Computed values

Al₂Be₃ZnAg₂Te₈ in No. 1, face: (1 0 0)
functional: a search for surface states (r²SCAN+rVV10)
remark: may differ on a face or cut of like energy
computed total extent of surface states into the band gap: 0.23 eV
computed intrusion of filled surface bands into the bulk gap: 0.00 eV
computed in-gap extent of unoccupied surface states below the bulk CBM: 0.23 eV